Simulation summary

compound & case & functional & remark & energy of the substitutional Sn above the most stable state of Sn there [eV] & energy of the pair of substitutional Sn and a vacancy on Cu sites above the most stable state of Sn there [eV] \\
\hline
Sn interface diffusion at the Cu(111) ∥ TaN(0001) CSL interface (WC-type TaN, N termination) & 4:3 lattice match, 30° rotation, strains of -0.6% and -0.6% in TaN & GGA-PBEsol & the same calculation in r2SCAN missed its lab check; an idealized interface & 0.00 & 0.10 \\